Calculated properties

the gas-phase dissociative electron attachment e⁻ + SnH3(NCO) → SnH3⁻ + NCO; B2GP-PLYP-D3(BJ)//ωB97X-D3(BJ) (remark: not checked against measurements); 0 K thermochemical threshold energy 2.20 eV
clean Mo(110), MoO2Br2 adsorbed on a full inhibitor layer of (dimethylamino)trimethylsilane (bound by SiMe3(NMe2) → SiC5H14N* + ½ H2; 2.0 per nm²), less one molecule per cell,, 1.54 nm² cell, gas at 10 Pa; transition-state theory on optB88-vdW//r2SCAN+rVV10 (remark: not checked against measurements; with estimated vibrations); log10 θeq of the intact molecule at 400 °C, neglecting reactions 0.0
Hf1 O2 [#29], (V_O + N_O) complex, charge 0, spin 1/2, on the O site with 3 Hf at a mean 2.10 Å and the O site with 4 Hf at a mean 2.18 Å, about C1 symmetry, nucleus: O with 3 Hf at 2.04 to 2.13 Å, 3.23 Å from the atom with the most spin; DD-PBE0 on HSE06 geometries (remark: the electron may be partly the host's own); ¹⁷O A_iso -14.1 MHz; ¹⁷O dipolar hyperfine coupling T (A∥ = a_iso + 2T) -3.92 MHz; ¹⁷O quadrupole coupling constant 1.42 MHz; atomic spin population (Voronoi partitioning) 0.051 electrons
AlN(10-10), with one NH2 on each top Al and one H on each top N, after adsorbing 8.6 HCl per nm², reaction HCl(g) → HCl(surface, split or whole), 0.93 nm² cell; r2SCAN+rVV10 (remark: not checked against measurements); mean differential reaction energy over the range from zero to this coverage -1.44 eV; mean energy change of the reaction on going from 6.5 nm⁻² to this coverage -1.46 eV
aqueous-phase reaction between H2O and Si(OH)3(OAs(OH)2) producing As(OH)3 and Si(OH)4, undissociated molecules at 1 mol/L in pure water, no explicit solvent; PBE0-D3(BJ)/SMD//B3LYP-D4 (remark: checked against only a few measurements); ΔG at 25 °C -7.9 kJ mol⁻¹
Ru(0001), with a quarter layer of O in hcp hollows (2×2), C atom (bonded to H and 2 C; one of 3 alike) of intact adsorbed MgCp2, coverage 0.99 per nm²; r2SCAN+rVV10 (remark: partly dissociated, with a bond stretched by over 18%); interatomic distance between bonded C and H atoms 1.08 Å; lower end of the C–C bond-length range 1.37 Å; maximum bond distance r_max(C–C) 1.44 Å; height z (z = 0 at the top heavy atom of the adsorbate-free surface) 2.7 Å
N vacancy filled by CH3 in a freestanding h-BN monolayer; hybrid DFT (HSE06); equilibrium charge state at midgap 0.00 e; only thermodynamically stable charge state 0.00 e
amorphous TiO2 surface with an OH density of 4.1 nm⁻², tetrakis(dimethylamido)hafnium adsorbed on a full inhibitor layer of bis(dimethylamino)dimethylsilane (bound by SiMe2(NMe2)2 + H* → SiC4H12N* + C2H7N; 2.0 per nm²), 1.46 nm² cell, gas at 10 Pa; transition-state theory on r2SCAN+rVV10 (remark: not checked against measurements; one patch of a glass that a learned potential made; with estimated vibrations); log10 θeq of the intact molecule at 250 °C, neglecting reactions -7.7
amorphous oxide with a metal composition of In:Ga:Zn = 2:1:1, O atom (neighbours Ga at 1.89 Å (which has 4 O), Zn at 1.90 Å (3 O), Ga at 1.93 Å (4 O); 2.42 Å from the defect) at an O vacancy (charge +1; the missing O was bonded to 1 In, 2 Ga and 1 Zn; nearest metals Ga at 1.8 Å, Ga at 1.9 Å, In at 2.2 Å, Zn at 2.2 Å and In at 3.7 Å); LAK on r2SCAN geometries (remark: a learned potential made the glass; this form is never the stable one in HSE06); s-orbital spin population in the atom's PAW sphere 0.006 electrons; on-site p spin magnetisation within the PAW radius 0.043 electrons
gas-phase reaction Si(CH3)3(OC(CF3)(CHC(CF3)(O))) → Si(CH3)2(OC(CF3)(CHC(CF3)(O))) + CH3; a collision-limit estimate on PBE0-D3(BJ) with Lindemann falloff (remark: not checked against measurements); upper-limit log10 k (k in s⁻¹) at 300 °C with 100 Pa of N2 as bath gas 4.9
the gas-phase abstraction MoH2Cp2 + Cl → MoHCp2 + HCl; PBE0-D3(BJ)//ωB97X-D3(BJ) (remark: the same calculation in ωB97M-V missed its lab check on transition metals' reaction enthalpies); H(products) − H(reactants) at 298 K -151.5 kJ mol⁻¹
gaseous P(OH)2, name: dihydroxophosphorus; B2GP-PLYP-D3(BJ)//ωB97X-D3(BJ) (remark: not checked against measurements); vertical IE 7.59 eV; IE_ad 7.12 eV
In1 Li2 Pd1 [#216]; DFT-PBEsol (remark: not checked against measurements); areal ballistic conductance for transport normal to the (001) plane 0.863 ×10¹⁵ S/m²; areal ballistic conductance for transport normal to the (110) plane 0.822 ×10¹⁵ S/m²; areal ballistic conductance for transport normal to the (111) plane 0.843 ×10¹⁵ S/m²; direction-averaged specific Sharvin conductance 0.842 ×10¹⁵ S/m²
breakdown of RhCl(CO)2 already adsorbed on Al/Rh-terminated RhAl(110) into RhCl(CO)* and CO*; rev-vdW-DF2 (remark: this method puts whole depositions too far uphill); reaction energy with each species adsorbed separately -0.68 eV
dissociation of adsorbed N2H4 into 2 adsorbed NH2 on Ir(211); RPBE//rev-vdW-DF2 (remark: not checked against measurements); reaction energy with each species adsorbed separately -2.45 eV
cyclo[C(CH2)CCHCHCH](ads) + O(ads) → cyclo[C(CH)CCHCHCH](ads) + OH(ads) on Pt(111); harmonic transition-state theory on optB88-vdW//rev-vdW-DF2 (remark: the same calculation in rev-vdW-DF2 missed its lab check on barriers); log10 of the forward rate constant in s⁻¹ at 200 °C, per site at unit coverages -2.6; log10 of the forward rate constant in s⁻¹ at 300 °C, per site at unit coverages 0.2; log10 of the forward rate constant in s⁻¹ at 400 °C, per site at unit coverages 2.3; log10 of the backward rate constant in site⁻¹ s⁻¹ at 300 °C and unit coverages 1.8